{"formula": "W2MoReS8", "sg": "Pm", "case": "sheet, 1 layer", "xc": "r2SCAN+D3(BJ)", "D(E) averaged from about 0.2 eV below to about 0.2 eV above EF [states/eV per atom]": 0.307}
{"formula": "RuAl (ruthenium aluminide)", "case": "(110) film, slab thickness of about 11 Å", "xc": "WC", "D(E) averaged from about 0.2 eV below to about 0.2 eV above EF [states/eV per atom]": 0.995}
{"formula": "CoNiPt", "sg": "I4mm", "xc": "DFT (PBEsol)", "D(E) averaged from about 0.2 eV below to about 0.2 eV above EF [states/eV per atom]": 1.113, "average vF [10⁵ m/s]": 3.207, "spin polarisation in the vicinity of the Fermi level [%]": -65.65, "polycrystalline shear modulus in the Voigt-Reuss-Hill approximation [GPa]": 114.7, "E_VRH [GPa]": 297.7, "C11 [GPa]": 450.6}
{"formula": "1T-ferrous chloride", "sg": "P-3m1", "xc": "PW91", "D(E) averaged from about 0.2 eV below to about 0.2 eV above EF [states/eV per atom]": 0.764, "average vF [10⁵ m/s]": 1.597, "spin polarisation in the vicinity of the Fermi level [%]": -100, "maximum site-projected spin moment [μ_B]": 3.530, "measured": "FeCl2 (hexagonal, R-3m): ordered moment = 4.4 μB (for Fe, neutron diffraction)"}
{"formula": "GeSiW", "sg": "Cmmm", "case": "(100) slab, d_slab = 4.7 Å", "xc": "vdW-DF2", "D(E) averaged from about 0.2 eV below to about 0.2 eV above EF [states/eV per atom]": 0.696}
{"formula": "TiMoN", "sg": "I-4m2", "xc": "optB88-vdW", "D(E) averaged from about 0.2 eV below to about 0.2 eV above EF [states/eV per atom]": 0.544}
{"formula": "BInP2", "sg": "P3m1", "case": "(11-20) slab, d_slab = 5.5 Å", "xc": "WC", "D(E) averaged from about 0.2 eV below to about 0.2 eV above EF [states/eV per atom]": 0.320}
{"formula": "Ga3Zr", "sg": "I4/mmm", "case": "(100) slab, d_slab = 9.7 Å", "xc": "DFT (LDA)", "D(E) averaged from about 0.2 eV below to about 0.2 eV above EF [states/eV per atom]": 0.601}